DFT results

crystal  symmetry  functional  result
tetragonal Ti$_5$Fe$_4$Ni  P4/mmm  r2SCAN  nearest-neighbour bond length d(Ti–Fe) 2.53 Å; nearest-neighbour bond length d(Ti–Ni) 2.60 Å
tetragonal Ta$_4$CoSi  I422  r2SCAN  plasma energy 2.46 eV; rms Fermi velocity ⟨v_F²⟩^(1/2) 2.20 ×10⁵ m/s; electrical resistivity times electron MFP 19.7 ×10⁻¹⁶ Ω m²; lowest plasma frequency ω$_p$ 2.28 eV; largest principal value of ω$_p$ 2.78 eV; ρλ product along the best axis 15.7 ×10⁻¹⁶ Ω m²
trigonal CsAgSeBr$_6$  P312  HSE06  theoretical minimum vertical gap between the valence and conduction bands 2.60 eV; theoretical E$_g$ (with SOC) 2.44 eV; theoretical minimum direct band gap with spin-orbit coupling 2.44 eV
trigonal FeAlF$_6$  P-31c  r2SCAN+U  Néel transition temperature 5.5 K; mean-field critical temperature 7.9 K; paramagnetic Curie temperature θ$_p$ -8.9 K; magnon bandwidth W 0.87 meV; spin-wave velocity v$_{sw}$ (maximum) 0.58 km s⁻¹; minimum spin-wave velocity 0.23 km s⁻¹